Computed values

When Sn4HgCdPb2Se8 (P2/m) is calculated with r2SCAN meta-GGA, the density ρ is 7.085 g/cm3, the average distance from each atom to its closest neighbor is 2.926 Å, the lattice parameter a is 7.302 Å, the b-axis length is 8.503 Å, the unit-cell parameter c is 7.312 Å and the angle between the a and c axes of the conventional cell is 108.8 °.
When Al8Co4RhIr3 (P4/mmm) is calculated with r2SCAN meta-GGA (remark: doubtful), the density ρ is 9.386 g/cm3, the average distance from each atom to its closest neighbor is 2.514 Å, the lattice parameter a is 5.851 Å, the unit-cell parameter c is 5.846 Å, the avg. distance from Rh to its 8 NNs is 2.550 Å and the avg. distance from Ir to its 8 NNs is 2.546 Å.